DFT results

MgYAl4(100) slab in Immm, 11.2 Å thin film; DFT-HSE06; theoretical bandgap 0.00 eV
Pb4SnSSe4(100) slab in I4/m, 9.5 Å thin film; N12-SX; theoretical bandgap 1.51 eV
Ta2WTiC4, slab cut parallel to the (100) plane, ≈9-Å-thick layer; MS-B86bl (remark: doubtful); DOS near EF (about ±0.2 eV) 0.386 states/eV per atom
PdFeOTe(100) slab in P4/nmm, 5.8 Å thin film; DFT-r2SCAN (remark: doubtful: it includes the strain energy of another functional's geometry); surface energy γ 0.71 J/m²
TiSe(110) slab in Pnma, 6.0 Å thin film; DFT-PBEsol; vacuum work function 3.88 eV
InAl2Sb3 in C2; DFT-r2SCAN; theoretical bandgap 1.29 eV
WPt9In2 in P4/mmm, Al incorporated on the Pt sublattice (site 3 of 4), substituted fraction x = 1/18; r²SCAN+rVV10; DOS near EF (about ±0.4 eV) 0.509 states/eV per atom
ScCu2Al(110) slab in Fm-3m, 8.7 Å thin film; DFT-PBEsol; DOS near EF (about ±0.2 eV) 0.565 states/eV per atom